Pt3Ho (Pm-3m); DFT-r2SCAN; mean Bader basin volume (Ho): 12.7 Å³; mean Bader basin volume (Pt): 18.3 Å³
C44H22F4N4 (P-1); r2SCAN+rVV10; mean Bader basin volume (C): 9.7 Å³; mean Bader basin volume (H): 6.7 Å³; mean Bader basin volume (N): 22.3 Å³; mean Bader basin volume (F): 14.9 Å³
CuY2Si3 (P6/mmm); DFT-r2SCAN; mean Bader basin volume (Y): 15.7 Å³; mean Bader basin volume (Cu): 18.0 Å³; mean Bader basin volume (Si): 20.9 Å³
Ca8N4Se (F-43m); DFT-r2SCAN; mean Bader basin volume (Ca): 16.2 Å³; mean Bader basin volume (N): 24.7 Å³; mean Bader basin volume (Se): 46.7 Å³